Calculated properties

- triclinic C24H30O18P6Tb2 (P-1): r2SCAN+rVV10 C11 28.5 GPa, C12 12.9 GPa, C13 9.1 GPa, C22 29.6 GPa, C23 13.9 GPa, C33 47.9 GPa
- La2Ni3GaSn4 (P-4m2): r2SCAN Sn 5p orbital occupancy per atom 2.8, Sn 5p-band center vs. EF (occupied states) -3.10 eV